{"compound": "V3Sn", "space_group": "P4/mmm", "system": "As substituting for Sn, 1 in 8", "method": "r2SCAN+SOC", "density of states within about 0.4 eV of the Fermi level [states/eV per atom]": 0.851}
{"compound": "PdP3", "space_group": "Im-3, cubic", "system": "B_P defect, 1 in 24", "method": "DFT-HSE06", "density of states within about 0.4 eV of the Fermi level [states/eV per atom]": 0.315}
{"compound": "Ca3HfPd4", "space_group": "P4/mmm", "method": "HSE12", "remark": "doubtful", "density of states within about 0.4 eV of the Fermi level [states/eV per atom]": 0.382}
{"compound": "CeCo3B2", "space_group": "P6/mmm", "system": "neutral Co-on-B antisite, 36-atom cell", "method": "DFT-r2SCAN", "density of states within about 0.4 eV of the Fermi level [states/eV per atom]": 0.678}